Calculated properties

formula  symmetry  theory  result
CsTaOBr3Cl  P1, #1  DFT-r2SCAN  mean nearest-neighbour distance of Br 2.553 Å
BeAg2I2Br2  Fmm2, #42  DFT-r2SCAN  mean nearest-neighbour distance of Br 2.181 Å
K2CaIBr3  Cm  DFT-r2SCAN  mean nearest-neighbour distance of Br 2.904 Å; mean nearest-neighbour distance of I 3.110 Å
Rb2ScInIBr5  P1  DFT-r2SCAN  mean nearest-neighbour distance of Br 2.645 Å
K2HfF4BrCl  Cm, #8  DFT-r2SCAN  mean nearest-neighbour distance of Br 2.685 Å
Hg3As2BrCl  P1  HSE06+D3  mean nearest-neighbour distance of Br 2.538 Å
Na2YAgI2Br4  P1, #1  DFT-PBEsol  mean nearest-neighbour distance of Br 2.717 Å
CaBr2Cl2  P-1, #2  DFT-r2SCAN  mean nearest-neighbour distance of Br 2.605 Å
K2CdBr4  C2/m, #12  DFT-HSE06  mean nearest-neighbour distance of Br 2.788 Å